Simulation summary

orthorhombic RuAu5 (#65) by r²SCAN => lowest optical phonon at the zone centre (negative if imaginary) 70.46 cm⁻¹
cubic Fr2PdH6 (#225) by HSE06 => theoretical band gap 4.4 eV
tetragonal ZrGaTl2 (#139) by HSE06 => density of states within about 0.2 eV of the Fermi level 0.269 states/eV per atom, mean Fermi velocity 8.715 10⁵ m/s, shear modulus (Hill average) 46.94 GPa, Young's modulus (Hill average) 118.1 GPa, elastic constant C11 131.2 GPa, elastic constant C12 82.73 GPa
trigonal GaB2N2P (#156) by BEEF-vdW => theoretical band gap 0.0 eV
monoclinic AlAsO4 (#13) by r²SCAN => mean electron effective mass 0.38 electron masses
trigonal KIrSe2 (#164) by MACE-MPA-0 (machine-learned potential) => elastic constant C44 18.19 GPa, Poisson's ratio (Hill average) 0.283, longitudinal speed of sound in a polycrystal 3.649 km/s, transverse speed of sound in a polycrystal 2.008 km/s, elastic Debye temperature 231.3 K
monoclinic SnHg6S3Te4 (#8) by PET-MAD-S 1.6 (machine-learned potential) => lowest optical phonon at the zone centre (negative if imaginary) 17.31 cm⁻¹
monoclinic Rb6Cl2I3Br (#5) by r²SCAN => mean electron effective mass 0.38 electron masses
SrPtSeO6 (P312) by BEEF-vdW => formation energy -1.2 eV per atom
tetragonal La5YAu4Cd2 (#107) by MACE-MPA-0 (machine-learned potential) => formation energy -0.6 eV per atom
EuLaPd2Sb2 (P-3m1) by HISS (remark: without LO-TO splitting) => highest zone-center phonon frequency 196 cm⁻¹
tetragonal YAgF4 (#123) by LDA (remark: doubtful) => hole mass (harmonic mean over directions) 8.217 m_e
tetragonal Zn4Si (#121) by PBEsol (remark: without LO-TO splitting) => highest zone-center phonon frequency 323 cm⁻¹
orthorhombic W5Ag (#65), -2% biaxial strain parallel to (001) by HSE06 => theoretical band gap 0.0 eV
WAlO4 (Cmmm), +3.6% biaxial strain in the (010) plane, other dimensions held by PBEsol (remark: doubtful) => lowest optical phonon at the zone centre (negative if imaginary) 79.98 cm⁻¹
orthorhombic GaAlPSb (#26) by HSE06 => lowest optical phonon at the zone centre (negative if imaginary) 58.16 cm⁻¹